Calculated properties

Calculations on an In atom (bonded to 6 O; 3.57 Å from the defect) at interstitial H (charge +1; as a hydroxyl; nearest metals Ga at 2.4 Å, Ga at 2.5 Å, In at 2.7 Å, Ga at 2.8 Å and In at 3.5 Å) in amorphous InGaZnO₄ with a low mass density of 5.53 g cm⁻³ with DFT (r2SCAN) (remark: such values missed their lab check, which had only other elements; a learned potential made the glass) yield a ¹¹⁵In C_Q of 199 MHz and an EFG asymmetry parameter η of 0.56. Calculations on an In atom (bonded to 5 O; to 6 O without the defect; 2.41 Å from the defect) at an O vacancy holding one H (charge -1; as H on metal; the missing O was bonded to 2 In and 2 Ga; nearest metals Ga at 2.0 Å, In at 2.2 Å, In at 2.4 Å, Ga at 2.5 Å and Ga at 3.3 Å) in amorphous In-Ga oxide (In:Ga = 3:1) with HSE06 on r²SCAN geometries (remark: such values missed their lab check, which had only other elements; a learned potential made the glass; it may ionize in a larger cell; metals trap two of the electrons, and in HSE06 such forms are almost never as stable as charge +1; includes a lasting rearrangement of the glass) yield a ¹¹⁵In C_Q of 347 MHz. Calculations on an In atom (bonded to 5 O; 3.68 Å from the defect) at interstitial H (charge -1; as a hydroxyl; nearest metals Zn at 2.3 Å, Zn at 2.5 Å, Zn at 2.7 Å, In at 2.7 Å and In at 2.8 Å) in In-Ga-Zn oxide (amorphous, 4:2:3 metal atomic ratio) with DFT (r2SCAN) (remark: such values missed their lab check, which had only other elements; a learned potential made the glass; it may ionize in a larger cell; metals trap two of the electrons, and in HSE06 such forms are almost never as stable as charge +1) yield a ¹¹⁵In C_Q of 117 MHz and an EFG asymmetry parameter η of 0.47. Calculations on an In atom (bonded to 5 O at 2.09 to 2.22 Å) in amorphous In2O3 (defect-free, quenched sample 2) with LAK on r²SCAN geometries (remark: such values missed their lab check, which had only other elements; a learned potential made the glass) yield a ¹¹⁵In C_Q of 220 MHz. With LAK on r²SCAN geometries, we obtain for an In atom (with a share of the trapped electrons; neighbours O at 2.06, 2.08 and 2.18 Å; nearest metal In at 2.81 Å; 1.26 Å from the defect) at an O vacancy (charge 0; the missing O was bonded to 2 In and 2 Zn; nearest metals In at 1.3 Å, In at 1.8 Å, Zn at 2.3 Å, Zn at 2.7 Å and Ga at 3.5 Å) in In-Ga-Zn oxide (amorphous, 2:1:1 metal atomic ratio) (remark: such values missed their lab check, which had only other elements; a learned potential made the glass; includes a lasting rearrangement of the glass; the sign means little, as η is near 1) a ¹¹⁵In C_Q of -262 MHz and an EFG asymmetry parameter η of 0.98. Calculations on an In atom (bonded to 6 O; 3.92 Å from the defect) at interstitial H (charge -1; as H on metal; nearest metals Zn at 1.7 Å, In at 1.9 Å, In at 2.9 Å, Zn at 3.1 Å and In at 3.5 Å) in amorphous In-Ga-Zn oxide (In:Ga:Zn = 5:1:3) with DFT (r2SCAN) (remark: such values missed their lab check, which had only other elements; a learned potential made the glass; usually not the lowest form at this charge; includes a lasting rearrangement of the glass) yield a ¹¹⁵In C_Q of 134 MHz and an EFG asymmetry parameter η of 0.73. Calculations on an In atom (bonded to 5 O at 2.04 to 2.61 Å) in In-Ga-Zn oxide (amorphous, 2:2:1 metal atomic ratio) (melt-quench model no. 4, without defects) with r²SCAN with semicore states (remark: such values missed their lab check, which had only other elements; a learned potential made the glass) yield a ¹¹⁵In C_Q of -267 MHz. With HSE06 on r²SCAN geometries, we obtain for an In atom (bonded to 5 O; 2.57 Å from the defect) at interstitial H (charge +1; as a hydroxyl; nearest metals In at 2.5 Å, In at 2.6 Å, Zn at 2.8 Å, In at 3.1 Å and Ga at 3.3 Å) in In-Ga-Zn oxide (amorphous, 10:1:1 metal atomic ratio) (remark: such values missed their lab check, which had only other elements; a learned potential made the glass) a ¹¹⁵In C_Q of -128 MHz.